When an O vacancy with added NH near the interface of amorphous SiO2 on amorphous InGaZnO4 (1.3 Å into the amorphous InGaZnO4 from interface 1) is calculated with HSE06 hybrid DFT (remark: one site in one model; a metastable level; the passivant doesn't stay bonded at the defect; the defect moves or rebonds away from this site; an unsure charge correction; this method missed its lab check), the trap energy E_T − E_V for the +6/+5 transition, with respect to the a-InGaZnO4 valence band is 1.57 eV.
We ran TASK on an O vacancy with added S near the interface of amorphous Al2O3 on amorphous InGaZnO4 (2.4 Å into the amorphous InGaZnO4 from interface 1) (remark: one site in one model; a metastable level in HSE06; the glass itself may hold the carrier; the passivant doesn't stay bonded at the defect; includes a wider rearrangement of the stack; the same calculation in HSE06 missed its lab check) and found that its trap energy E_T − E_V for the +5/+4 transition, with respect to the a-InGaZnO4 valence band is 0.77 eV.